Calculated properties

We ran DFT-r2SCAN on S on the O site (S_O) in cassiterite (tin(IV) oxide) (zero net charge) and found that its S self-force constant along the softest principal axis is 4.0 eV/Å², its on-site force constant of S along the intermediate principal axis is 18.3 eV/Å² and its on-site force constant of S along the stiffest direction is 32.2 eV/Å².